DFT results

crystal  space group  system  theory  remark  surface formation energy [J/m^2]
In₂GaTe₃(100) slab  I4/mmm, no. 139  8.6-Å-thick slab  r2SCAN  -  0.2
SrCo2Sb2  I4/mmm  (100) surface, 8.6 Å film  HSE06  doubtful: it includes the strain energy of another functional's geometry  0.3
Ag₉Cu(100) slab  C2/m, no. 12  9.9-Å-thick slab  PBEsol  -  1.1
scheelite-type NaReO₄(001) slab  -  8.7-Å-thick slab  r2SCAN  -  0.2
MgZrPdZn(110) slab  F4̄3m, no. 216  13.7-Å-thick slab  HISS  doubtful: it includes the strain energy of another functional's geometry  1.5
CsMgBi(100) slab  P4/nmm, no. 129  10.0-Å-thick slab  PBEsol  -  0.4
Ba₃SrPt₃(0001) slab  R3̄, no. 148  12.0-Å-thick slab  LDA  doubtful: it includes the strain energy of another functional's geometry  0.5
OsGa₂(001) slab  Fddd, no. 70  6.5-Å-thick slab  PBEsol  -  2.0
Zr₄NiAg(101) slab  P4/mcc, no. 124  6.2-Å-thick slab  PBEsol  -  1.8
NiTeS₂(112̄0) slab  R3̄m, no. 166  6.8-Å-thick slab  MACE-MPA-0 (machine-learned potential)  -  0.3
Pd₂AuCu₃(110) slab  P4/mmm, no. 123  4.3-Å-thick slab  r2SCAN+rVV10  -  1.8
B2 AgCd(110) slab  -  9.4-Å-thick slab  PBEsol  -  0.9
Au₈In(100) slab  C2/m, no. 12  8.6-Å-thick slab  HSE06  doubtful: it includes the strain energy of another functional's geometry  0.9
MgBiO₃(112̄0) slab  R3̄, no. 148  11.1-Å-thick slab  PBEsol  -  0.9
LaSO(110) slab  Cmce, no. 64  8.0-Å-thick slab  LDA  doubtful: it includes the strain energy of another functional's geometry  1.2
Hf₂TaRu(110) slab  P4/mmm, no. 123  4.5-Å-thick slab  PBEsol  -  2.1